First-principles data

Si(100)-(2×1):H with one H bonded to each Si of every dimer, gain peak (mostly the B-H stretch of BH bonded to B and Si) in the infrared difference spectrum (after less before, reacting groups only, field normal to the surface, 20 cm-1 line width) of the step Si-H* + B2H6 → Si-B2H5* + H2, cell covering 1.2 square nanometres
functional: r2SCAN+rVV10
remark: not checked against measurements; the product may have lower forms
integrated absorption intensity A gained per cell, as for one IR line of equal height: 9.9 km/mol